alpha-dimagnesium tricarbide by DFT-HSE06 → calculated minimum direct energy gap 3.52 eV
monoclinic He2CoFeF6 [P2/m, no. 10] by r2SCAN+U → calculated minimum direct energy gap 2.26 eV
monoclinic Mn5O8 [C2/m, no. 12] by DFT-HSE06 → calculated minimum direct energy gap 2.65 eV, calculated density 4.94 g cm⁻³ [experimental value: density 4.85 g/cm³ (monoclinic, 293 K)]
trigonal Tl2InBr3 [P-3m1, no. 164] by DFT-HSE06 → calculated minimum direct energy gap 1.99 eV